{"formula": "MgHgCd2Te4", "sg": "I-4", "xc": "HSE06", "remark": "doubtful: it includes the strain energy of another functional's geometry", "enthalpy of mixing ΔH_mix from the I-42d end members MgCdTe2 and HgCdTe2 [meV atom⁻¹]": 2.279}